Calculated properties

Task: estimate the PW91 result for an ultrathin sheet of cadmium diiodide (+1% biaxial strain in its plane).
Answer: hole effective mass mh* harmonically averaged over directions 0.686 m0, strain-induced change in total energy 0.878 meV/atom and avg. in-plane σ2D (tension > 0) 0.316 N/m

Q: What does PBEsol give for sodium octafluoroprotactinate in I4/mmm, No. 139 (+1.2% uniaxial strain along [001]) (remark: doubtful)?
A: The hole effective mass mh* harmonically averaged over directions is 3.095 m0.

Q: What does PBEsol give for Mg2ZnHgSTe3 in Pmm2 (+0.5% biaxial strain in the (001) plane)?
A: The hole effective mass mh* harmonically averaged over directions is 0.516 m0, the strain-induced change in total energy is 0.182 meV/atom and the mean in-plane stress (negative in compression) is 0.214 GPa.

Q: What does r2SCAN give for Zn4S3Se in P3m1, No. 156?
A: The hole effective mass mh* harmonically averaged over directions is 0.425 m0.

Q: What does PBEsol give for ScNbO4 in P-4m2?
A: The hole effective mass mh* harmonically averaged over directions is 1.246 m0.

Q: What does PBE give for hafnium germanate in I4_1/a, No. 88 (-1.5% uniaxial strain along [100], other dimensions held) (remark: doubtful)?
A: The hole effective mass mh* harmonically averaged over directions is 1.339 m0.

Task: estimate the LDA result for Sc7InN8 in C2/m, No. 12.
Answer: hole effective mass mh* harmonically averaged over directions 0.367 m0

Q: What does PBE give for an ultrathin sheet of ZrPtS2Se2 (+3% uniaxial strain in its plane, at right angles to a shortest lattice vector, other dimensions held) (remark: doubtful)?
A: The hole effective mass mh* harmonically averaged over directions is 0.363 m0.

Task: estimate the PBE+D3(BJ) result for Al2TeSe in R3m, No. 160.
Answer: hole effective mass mh* harmonically averaged over directions 0.345 m0, G_VRH 17.61 GPa, polycrystalline Young's modulus (Hill) 43.65 GPa, C11 81.35 GPa and C12 20.79 GPa

Experimentally, NaCrSe2 (R-3m) at ambient pressure has an ordered moment of 2.3 μB (for Cr, neutron diffraction).
Task: estimate the PBE result for NaCrSe2 in C2/m, No. 12 (at 3 GPa) (remark: not the ground state).
Answer: hole effective mass mh* harmonically averaged over directions 0.490 m0 and highest spin magnetic moment among all atomic sites 2.757 Bohr magnetons

When C (diamond, Fd-3m) is measured, the hole mass is 1.1 m_e (single crystal, 1e+16 carriers per cm³, 300 K, type IIb, p-type, optical).
Q: What does non-SCC DFTB (tight binding) give for lonsdaleite (C) in P63/mmc (+1.6% biaxial strain in the (0001) plane)?
A: The hole effective mass mh* harmonically averaged over directions is 0.586 m0, the strain-induced change in total energy is 12.09 meV/atom and the mean in-plane stress (negative in compression) is 20.38 GPa.

Q: What does PBE give for In3Ga2BN6 in P3m1 (at 5 GPa) (remark: doubtful: the gap is so narrow that the bands may be inverted)?
A: The hole effective mass mh* harmonically averaged over directions is 0.202 m0.

Q: What does r2SCAN give for Sr2ZrTiO6 in Fm-3m, No. 225 (+1% biaxial strain in the (111) plane) (remark: doubtful)?
A: The hole effective mass mh* harmonically averaged over directions is 1.255 m0.

Q: What does PBE give for Al4B3P7 in Cm, No. 8 (remark: doubtful)?
A: The hole effective mass mh* harmonically averaged over directions is 0.356 m0.

Task: estimate the PBE result for SrTiO2Se in Pmm2, No. 25.
Answer: hole effective mass mh* harmonically averaged over directions 0.343 m0

Q: What does PBE give for Pb2BiVO6 in Pmm2?
A: The hole effective mass mh* harmonically averaged over directions is 1.365 m0.